First-principles data

AcPtI, neutral I on the Pt site in a sheet, 24-atom cell, chemical potentials of the pure elements; GAM (remark: doubtful: it includes the strain energy of another functional's geometry); formation energy: 1.54 eV